First-principles data

* orthorhombic SnCs2Br3I3 [Fmm2, orthorhombic]: PBE longest distance from Br to its first shell of neighbours 2.677 Å
* orthorhombic TiF2Br2 [Cmmm, orthorhombic], biaxial ε∥ = -1%, (010) plane: PBE+D3(BJ) longest distance from Br to its first shell of neighbours 2.409 Å, strain normal to the (010) plane 0.238 %
* orthorhombic Ti2NBr [Pmm2, orthorhombic]: PBE longest distance from Br to its first shell of neighbours 3.418 Å
* monoclinic Ru2PS2Br [P2_1, monoclinic], biaxial ε∥ = +1.5%, (001) plane: LDA longest distance from Br to its first shell of neighbours 2.692 Å, strain normal to the (001) plane -0.652 %